| compound | symmetry | case | theory | result | measured |
|---|---|---|---|---|---|
| zinc-blende ZnS | F-43m | temperature: 300, grain: 20 | Boltzmann equation in r2SCAN | orientation-averaged phonon thermal conductivity at 300 K from r²SCAN Boltzmann transport calculations 36.10 W/(m·K); smallest eigenvalue of the κL tensor at 300 K (r2SCAN-BTE) 36.10 W/(m·K); lattice thermal conductivity anisotropy ratio κ_max/κ_min at 300 K (BTE, r2SCAN) 1.00; average frequency-normalised phonon linewidth at 300 K (Boltzmann transport, r2SCAN) 1.78 %; coherence fraction κC/(κP + κC) at 300 K from r2SCAN BTE calculations 1.07 %; direction-averaged κL (r2SCAN, 300 K, 20 nm grains) 4.5 W/(m·K) | thermal conductivity = 27 W/(m K) (m-ZnS grade) |
| GeSe | Pbam, orthorhombic | carriers: electrons | DFT-HSE06 | HSE06 conduction-band effective mass in the light-mass direction 0.14 m_0; HSE06 conduction-band effective mass in the heavy-mass direction 1.19 m_0; assured DOS mass md* for electrons from HSE06 0.62 m_0; Nv*K* (electrons, HSE06) 4; assured Fermi surface complexity factor for electrons from HSE06 4; min[E_CB2(k) − E_CB1(k)] for k near the CBM (HSE06) 0.06 eV | - |
| Sr₂Cs₂SbAsO₆ | P2₁, monoclinic | - | DFT-r2SCAN | shear modulus 11 GPa; Young's modulus (Y) 31 GPa | - |
| lithium nickel silicide LiNiSi | Pnma, orthorhombic | (101) slab, NM calculation | DFT-r2SCAN | work function Φ 3.46 eV | - |